## [1-10] Σ3 asymmetric tilt GB of face-centered cubic Ag, boundary plane (55-7)/(-1-13)
r2SCAN + Landauer transport results
remark: this method missed its lab check; may depend on the cell's size
resistance–area product (RA): 0.0986 fΩ m²
electron reflection coefficient R (mean), (55-7) side incidence: 7.54 %
electron reflection coefficient R (mean), (-1-13) side incidence: 8.23 %
ballistic Landauer conductance per unit area: 0.7999 ×10¹⁵ S/m²

## bcc Mo(110) / ThSi2-type LaSi2(100) junction, listed bottom to top, common cell with 26:3 surface unit cells, peak strain 1.4%, successive crystals' close-packed directions rotated 7°
LAK + Landauer transport results
remark: the same calculation in r2SCAN missed its lab check on sharp joins of pure metals; an idealized interface; a layer is distorted or partly rebuilt; a lower structure may exist
resistance–area product (RA): 2.83 fΩ m²
average electron reflection coefficient, incident from the bottom Mo: 78.8 %
R̄ (incident from the upper LaSi2): 56.6 %
ballistic Landauer conductance per unit area: 0.2392 ×10¹⁵ S/m²

## Σ3 (110) twist grain boundary in fcc Au
PBEsol+SOC + Landauer transport results
remark: the same calculation in r2SCAN missed its lab check
resistance–area product (RA): 0.349 fΩ m²
mean electron reflectivity: 23.8 %
ballistic Landauer conductance per unit area: 0.6838 ×10¹⁵ S/m²

## (42-63) twin–matrix interface in TaN (structure type WC)
LAK + Landauer transport results
remark: the same calculation in r2SCAN missed its lab check on pure metals' clean boundaries; a lower structure may exist; sensitive to the cell, as the crystal has few channels
resistance–area product (RA): 188 fΩ m²
mean electron reflectivity: 83.7 %
ballistic Landauer conductance per unit area: 0.004445 ×10¹⁵ S/m²

## [1-210] symmetric tilt grain boundary with boundary plane (30-32) in hcp Hf
LAK + Landauer transport results
remark: the same calculation in r2SCAN missed its lab check
resistance–area product (RA): 2.95 fΩ m²
mean electron reflectivity: 60.0 %
ballistic Landauer conductance per unit area: 0.2034 ×10¹⁵ S/m²